Calculated properties

vdW-DF2 gives the CoNi₂Zn(112̄0) surface in R3̄m (7.5 Å film) a net spin moment of 0.63 μB/atom.
HSE predicts that the α″-Fe₈N(101) surface (16.5 Å film) has a net spin moment of 2.50 μB/atom.